Formula & Space group & Case & Functional & Remark & Result \\
\hline
LaYAgZn & P4mm & (110) surface, 10.2 Å film & HISS+SOC & - & work function 3.24 eV \\
Y$_{3}$CuSiS$_{7}$ & P6$_{3}$, #173 & substitutional tellurium on the sulfur site (site 1 of 3), 1/28 substitution & r2SCAN+SOC & doubtful: it includes the strain energy of another functional's geometry & substitution energy 1.83 eV \\